DFT results

## 6H-F3MgRb, +2.4% (0001) biaxial strain, out-of-plane dimension fixed
PBE0@PBE results
calculated E_g (direct): 9.686 eV